Computed values

aqueous conversion of [Au(C2H3O2)(OH)(H2O)2]⁺ (square planar, singlet, ligand bound by 1 carboxyl O) to [Au(C2H4O2)(OH)2(H2O)]⁺ (square planar, singlet, ligand bound by 1 carboxyl O, protonated at carboxyl O), balanced by liquid water; ligand, in any protonation state: acetate by ωB97M-V/SMD//B3LYP-D4 with 12 explicit outer waters and a learned potential's vibrations (remark: not checked against measurements; unsure by about 10 kJ/mol) => standard Gibbs energy change (ΔG°, 25 °C) 25.0 kJ mol⁻¹
aqueous conversion of [Pt(C3H2O4)(OH)2(H2O)2] (octahedral, singlet, ligand bound by 2 carboxyl O) to [Pt(C3H3O4)(OH)3(H2O)2] (octahedral, singlet, ligand bound by 1 carboxyl O, protonated at carboxyl O), balanced by liquid water; ligand, in any protonation state: malonate by ωB97M-V/SMD//B3LYP-D4 with 12 explicit outer waters and a learned potential's vibrations (remark: not checked against measurements; unsure by about 10 kJ/mol) => standard Gibbs energy change (ΔG°, 25 °C) 31.0 kJ mol⁻¹
aqueous conversion of [Hf(C2O4)2(OH)2(H2O)]²⁻ (pentagonal bipyramidal, singlet, ligand bound by 4 carboxyl O) to [Hf(C2O4)2(OH)2]²⁻ (octahedral, singlet, ligand bound by 4 carboxyl O), balanced by liquid water; ligand, in any protonation state: oxalate by ωB97M-V/SMD//B3LYP-D4 with 12 explicit outer waters and a learned potential's vibrations (remark: not checked against measurements; unsure by about 10 kJ/mol) => standard Gibbs energy change (ΔG°, 25 °C) 33.0 kJ mol⁻¹
the aqueous conversion of [Ba(C2H5O7P2)(H2O)6]⁻ (distorted dodecahedral, singlet, ligand bound by 2 phosphoryl O, protonated at alcohol O and phosphoryl O) to [Ba(C2H5O7P2)(H2O)7]⁻ (capped square antiprismatic, singlet, ligand bound by 2 phosphoryl O, protonated at alcohol O and phosphoryl O), balanced by liquid water; ligand, in any protonation state: 1-hydroxyethane-1,1-diphosphonate by ωB97M-V/SMD//B3LYP-D4 with no outer waters (remark: not checked against measurements) => standard Gibbs energy change (ΔG°, 25 °C) 13.7 kJ mol⁻¹
the aqueous conversion of [Sb(C3H2O4)(OH)4]⁻ (octahedral, singlet, ligand bound by 2 carboxyl O) to [Sb(C3H3O4)(OH)5]⁻ (octahedral, singlet, ligand bound by 1 carboxyl O, protonated at carboxyl O), balanced by liquid water; ligand, in any protonation state: malonate by ωB97M-V/SMD//B3LYP-D4 with no outer waters (remark: not checked against measurements) => standard Gibbs energy change (ΔG°, 25 °C) 17.4 kJ mol⁻¹
aqueous conversion of [Ce(H3SiO4)2(OH)(H2O)4] (distorted capped trigonal prismatic, doublet, ligand bound by 2 O, protonated at O ×6) to [Ce(H2SiO4)(H3SiO4)(H2O)6] (dodecahedral, doublet, ligand bound by 2 O, protonated at O ×5), balanced by liquid water; ligand, in any protonation state: silicate by PBE0-D3(BJ)/SMD//B3LYP-D4 with no outer waters (remark: not checked against measurements) => standard Gibbs energy change (ΔG°, 25 °C) 15.9 kJ mol⁻¹
aqueous conversion of [Co(C6H15NO3)(H2O)2]²⁺ (distorted octahedral, quartet, ligand bound by 3 alcohol OH and 1 amine N, protonated at coordinated alcohol O ×3) to [Co(C6H15NO3)(H2O)3]²⁺ (octahedral, quartet, ligand bound by 2 alcohol OH and 1 amine N, protonated at alcohol O and coordinated alcohol O ×2), balanced by liquid water; ligand, in any protonation state: triethanolamine by ωB97M-V/SMD//B3LYP-D4 with no outer waters (remark: not checked against measurements) => standard Gibbs energy change (ΔG°, 25 °C) 12.1 kJ mol⁻¹
aqueous conversion of [Bi(C2H4NO2)(OH)(H2O)3]⁺ (pentagonal pyramidal, singlet, ligand bound by 1 amine N and 1 carboxyl O) to [Bi(C2H4NO2)(OH)(H2O)2]⁺ (square pyramidal, singlet, ligand bound by 1 amine N and 1 carboxyl O), balanced by liquid water; ligand, in any protonation state: glycinate by r2SCAN-D4/SMD//B3LYP-D4 with no outer waters (remark: not checked against measurements) => standard Gibbs energy change (ΔG°, 25 °C) -2.9 kJ mol⁻¹
the aqueous conversion of [Fe(C3H4N2)2(H2O)4]²⁺ (octahedral, quintet, ligand bound by 2 ring N, protonated at ring N ×2) to [Fe(C3H4N2)2(H2O)3]²⁺ (trigonal bipyramidal, quintet, ligand bound by 2 ring N, protonated at ring N ×2), balanced by liquid water; ligand, in any protonation state: imidazole by LC-ωPBE-D3(BJ)/SMD//B3LYP-D4 with no outer waters (remark: not checked against measurements) => standard Gibbs energy change (ΔG°, 25 °C) 4.2 kJ mol⁻¹
aqueous conversion of [Sc(C2HO4)(H2O)5]²⁺ (capped trigonal prismatic, singlet, ligand bound by 2 carboxyl O, protonated at carboxyl O) to [Sc(C2HO4)(H2O)6]²⁺ (square antiprismatic, singlet, ligand bound by 2 carboxyl O, protonated at carboxyl O), balanced by liquid water; ligand, in any protonation state: oxalate by ωB97M-V/SMD//B3LYP-D4 with 12 explicit outer waters and a learned potential's vibrations (remark: not checked against measurements; unsure by about 10 kJ/mol) => standard Gibbs energy change (ΔG°, 25 °C) 2.0 kJ mol⁻¹
the aqueous conversion of [InBr2(H2O)4]⁺ (octahedral, singlet) to [InBr2(H2O)3]⁺ (trigonal bipyramidal, singlet), balanced by liquid water by r2SCAN-D4/SMD//B3LYP-D4 with no outer waters (remark: not checked against measurements) => standard Gibbs energy change (ΔG°, 25 °C) 21.0 kJ mol⁻¹
aqueous conversion of [WO(H3SiO4)(OH)2(H2O)2] (distorted octahedral, doublet, ligand bound by 1 O, protonated at O ×3) to [WO(H3SiO4)(OH)2(H2O)] (trigonal bipyramidal, doublet, ligand bound by 1 O, protonated at O ×3), balanced by liquid water; ligand, in any protonation state: silicate by r2SCAN-D4/SMD//B3LYP-D4 with no outer waters (remark: not checked against measurements) => standard Gibbs energy change (ΔG°, 25 °C) -6.7 kJ mol⁻¹
aqueous conversion of [Hf(C6H4NO2)(OH)(H2O)5]²⁺ (dodecahedral, singlet, ligand bound by 1 carboxyl O and 1 ring N) to [Hf(C6H4NO2)(OH)(H2O)4]²⁺ (pentagonal bipyramidal, singlet, ligand bound by 1 carboxyl O and 1 ring N), balanced by liquid water; ligand, in any protonation state: picolinate by ωB97M-V/SMD//B3LYP-D4 with 12 explicit outer waters and a learned potential's vibrations (remark: not checked against measurements; unsure by about 10 kJ/mol) => standard Gibbs energy change (ΔG°, 25 °C) 9.0 kJ mol⁻¹
aqueous conversion of [Pb(C5H7O2)(OH)] (trigonal pyramidal, singlet, ligand bound by 2 carbonyl O) to [Pb(C5H7O2)(OH)(H2O)] (seesaw, singlet, ligand bound by 2 carbonyl O), balanced by liquid water; ligand, in any protonation state: acetylacetonate by ωB97M-V/SMD//B3LYP-D4 with 12 explicit outer waters and a learned potential's vibrations (remark: not checked against measurements; unsure by about 10 kJ/mol) => standard Gibbs energy change (ΔG°, 25 °C) 2.0 kJ mol⁻¹
aqueous conversion of [Zn(C6H5N3)2(H2O)4]²⁺ (octahedral, singlet, ligand bound by 2 ring N, protonated at ring N ×2) to [Zn(C6H5N3)2(H2O)2]²⁺ (tetrahedral, singlet, ligand bound by 2 ring N, protonated at ring N ×2), balanced by liquid water; ligand, in any protonation state: benzotriazole by PBE0-D3(BJ)/SMD//B3LYP-D4 with no outer waters (remark: not checked against measurements) => standard Gibbs energy change (ΔG°, 25 °C) 5.3 kJ mol⁻¹
aqueous conversion of [Sc(C2H7O7P2)(H2O)6]²⁺ (square antiprismatic, singlet, ligand bound by 2 phosphoryl O, protonated at alcohol O and phosphoryl O ×3) to [Sc(C2H7O7P2)(H2O)7]²⁺ (square antiprismatic, singlet, ligand bound by 1 phosphoryl O, protonated at alcohol O and phosphoryl O ×3), balanced by liquid water; ligand, in any protonation state: 1-hydroxyethane-1,1-diphosphonate by ωB97M-V/SMD//B3LYP-D4 with no outer waters (remark: not checked against measurements) => standard Gibbs energy change (ΔG°, 25 °C) 21.9 kJ mol⁻¹